hydroxylated monoclinic HfO2(-111), with 2.3 terminal OH and 2.3 bridging OH per nm², O atom (in GaHO; bonded to H and Ga, and to Hf of the surface) of the adsorbed product of the step O-H* + O-Ga(OH)2* → (O)2Ga(OH)* + H2O (earlier: GaMe3 binds at O-H and loses Me as CH4, then H2O replaces the grafted group's Me with OH, releasing CH4 (twice)), coverage 0.76 per nm²; r²SCAN ΔSCF on r²SCAN+rVV10 geometries (remark: its lab check passed, but had no case like this; the product may have lower forms); core-level O 1s binding energy (from the vacuum level of the adsorbate-free surface, calibrated to one measured line): 537.35 eV; core-level O 1s binding-energy shift (relative to the substrate's own line): 2.14 eV; initial-state part of the O 1s shift (relative to the substrate's own line): 1.07 eV; final-state (screening) part of the O 1s shift (relative to the substrate's own line): 1.07 eV